DFT results

DFT (PBEsol) gives the (110) surface of Ti2FeIr (P4/mmm, tetragonal) (slab thickness = 8.4 Å) a mean nearest-neighbour distance of 2.489 Å, a slab thickness between the outermost nuclei of 6.506 Å and a shortest nearest-neighbor distance of 2.321 Å.